We ran r²SCAN on the (001) surface of Cu15TaNb4S20 [P-42m] and found that its surface formation energy is 0.49 J/m2. We ran r2SCAN+rVV10 on PaTaO4F2 [Pnma] and found that its calculated direct band gap is 3.87 eV. When NiGaSi [P4/nmm] is calculated with r²SCAN, the incompressibility is 147 GPa. We ran r²SCAN on Ca2Lu3GaSi2O12 [I41/acd] and found that its calculated energy band gap is 4.12 eV.